Calculated properties

Formula, Space group, Case, Functional, Result
V5Si3 (pentavanadium trisilicide), #140, "Si 2p, reference: silicon, in space group 227", r²SCAN, binding energy relative to the Fermi level 98.32 eV; shift in binding energy -0.47 eV; initial-state contribution to the core-level shift -0.27 eV; relaxation contribution to the binding energy shift -0.20 eV
L12 LaPd3, Pm-3m, Pd 3d5/2 core level, HSE, binding energy relative to the Fermi level 333.67 eV
Hf2Pt9In, #123, "Hf 4f, reference: hafnium, in space group 194", r²SCAN, binding energy relative to the Fermi level 15.13 eV; shift in binding energy 0.93 eV; initial-state contribution to the core-level shift 0.48 eV; relaxation contribution to the binding energy shift 0.44 eV
MgAu5Al, P4/mmm, "Al 2p core level, reference: aluminium, in space group 225", r²SCAN, binding energy relative to the Fermi level 72.91 eV; shift in binding energy 0.21 eV; initial-state contribution to the core-level shift -0.07 eV; relaxation contribution to the binding energy shift 0.28 eV
fluorite-type PtSn2, -, "Sn 3d, reference: white tin, in space group 141", r²SCAN, binding energy relative to the Fermi level 485.29 eV; shift in binding energy 0.39 eV; initial-state contribution to the core-level shift 0.33 eV; relaxation contribution to the binding energy shift 0.06 eV
monoclinic NbTe2, C2/m, "Te 3d core level, reference: NiTe2, in space group 164", r²SCAN, binding energy relative to the Fermi level 572.24 eV; shift in binding energy -0.38 eV; initial-state contribution to the core-level shift -0.75 eV; relaxation contribution to the binding energy shift 0.37 eV
zirconium carbosulfide MAX phase, -, "Zr 3d, reference: zirconium, in space group 194", r²SCAN, binding energy relative to the Fermi level 179.50 eV; shift in binding energy 0.70 eV; initial-state contribution to the core-level shift 0.43 eV; relaxation contribution to the binding energy shift 0.27 eV
Cr3IrN, #221, "Ir 4f, reference: iridium, in space group 225", r²SCAN, binding energy relative to the Fermi level 59.68 eV; shift in binding energy -1.12 eV; initial-state contribution to the core-level shift -1.25 eV; relaxation contribution to the binding energy shift 0.13 eV
L12 TiPd3, -, "Pd 3d, reference: palladium, in space group 225", r²SCAN, binding energy relative to the Fermi level 336.77 eV; shift in binding energy 1.69 eV; initial-state contribution to the core-level shift 1.16 eV; relaxation contribution to the binding energy shift 0.52 eV
Y2BiO2, #139, "Y 3d, reference: yttrium, in space group 194", r²SCAN, binding energy relative to the Fermi level 156.98 eV; shift in binding energy 1.18 eV; initial-state contribution to the core-level shift -0.13 eV; relaxation contribution to the binding energy shift 1.31 eV
B2 PdCu, #221, "Cu 2p, reference: copper, in space group 225", r²SCAN, binding energy relative to the Fermi level 931.59 eV; shift in binding energy -1.11 eV; initial-state contribution to the core-level shift -1.11 eV; relaxation contribution to the binding energy shift 0.01 eV
Nb3Al2C, #213, Al 2p3/2, HSE, binding energy relative to the Fermi level 72.43 eV